DFT results

TmAu3 [C2/m]
functional: PBE
density: 16.02 g/cm3
E_hull (compound itself excluded from the hull): 24 meV atom⁻¹
D(EF): 0.34 per eV per atom

PbGeF6 [R-3m]
functional: PBE
density: 6.01 g/cm3
E_hull (compound itself excluded from the hull): -74 meV atom⁻¹
cohesive energy: 4.13 eV/atom